## FrKAu4P2 (space group I-4m2), neutral P interstitial, 32-atom cell
hybrid DFT (HSE06) results
calculated largest energy gap near the Fermi level: 0.523 eV
calculated HOMO-LUMO gap: 0.000 eV

## Cs2CaCl2IBr (space group Cmcm)
hybrid DFT (HSE06) results
ρ: 3.430 g/cc
mean distance to the closest neighbouring atom: 3.109 Å
unit-cell parameter a: 7.753 Å
lattice parameter b: 18.84 Å
c-axis lattice parameter: 7.737 Å
mean nearest-neighbour distance of I: 3.175 Å

## Ba2Sr7, (10-11) slab, about 10 Å thick ({811} on the underlying cubic axes), with Eu for the outermost Sr
HISS results
net magnetic moment μ: 0.8 μB/atom

## ferroelectric LiTaO3, substitutional Se on the O site, 1 in 24
DFT (PBEsol) results
remark: doubtful: the cell isn't fully relaxed
calculated largest energy gap near the Fermi level: 1.848 eV
calculated HOMO-LUMO gap: 1.848 eV
experimental value: undoped LiTaO3 (R3c): band gap 4.8 eV

## BaCo6As4 (space group I4/mmm), substitutional Sb on the As site (4-fold site), 1 in 16
hybrid DFT (HSE06) results
density of states N(E) averaged over approximately E_F ± 0.4 eV: 0.355 states/eV per atom

## Gd2Ni8SiGe (space group Immm)
hybrid DFT (HSE06) results
density of states N(E) averaged over approximately E_F ± 0.4 eV: 0.397 states/eV per atom
spin polarization near the Fermi level: 5.91 %
largest atomic spin magnetic moment: 7.149 μB
energy of mixing ΔE_mix (reference states: GdNi4Si and GdNi4Ge, both in space group Cmmm): -0.130 meV/atom

## BaSrCrO4 (space group P21/m), (110) face, 8.0 Å film
hybrid DFT (HSE06) results
net magnetic moment μ: 0.3 μB/atom

## Ca2Pd (space group P-62m), (10-10) face, 13.6 Å film
DFT (LDA) results
density of states N(E) averaged over approximately E_F ± 0.2 eV: 0.426 states/eV per atom